DFT results

Q: What does DFT-r2SCAN give for Ta3Nb2Ge4 in P2_1/c, monoclinic?
A: The density is 11.15 g/cm3, the energy relative to competing phases is 79 meV per atom, the energy of cohesion is 6.15 eV per atom and the density of states at the Fermi level is 0.48 per eV per atom.

Task: estimate the DFT-HSE06 result for Ag2SeF6 in P4_2/mnm, tetragonal.
Answer: volume per atom 16.7 Å3/atom

Task: estimate the DFT-r2SCAN result for Sc4Hf3O12 in P-1.
Answer: particle elongation (Gibbs–Wulff construction) 1.03, flatness of the equilibrium crystal shape 1.15, largest {hkl} Wulff area fraction 25 %, Wulff-averaged surface energy 1.174 J/m2, formation energy at a particle size of 5 nm -3.698 eV per atom and sphericity (Wulff construction) 0.87

Task: estimate the DFT-r2SCAN result for La2Ir2Cu in Immm, orthorhombic.
Answer: volume per atom 21.4 Å3/atom

Task: estimate the DFT (LDA) result for interstitial Cu in YAl3N4 in Cm.
Answer: Eb of one added Cu atom -3.25 eV, volume change on inserting one Cu atom 20.9 Å3 and change in total magnetization of the cell upon insertion of one Cu atom 0.00 μ_B

Q: What does r2SCAN+rVV10 give for K16TiSi7Se8S16 in Cm, monoclinic?
A: The magnetic moment is 0.00 μ_B/atom.

Task: estimate the G0W0 with spin-orbit coupling result for triclinic CaGe2O5.
Answer: calculated E_gap 5.48 eV

Task: estimate the DFT-r2SCAN result for the Zr5Sn3C (10-10) surface in P6_3/mcm, hexagonal (remark: on (10−10), next to Zr).
Answer: dissociative chemisorption energy of H2 with fragments on neighbouring sites at the r²SCAN level -1.26 eV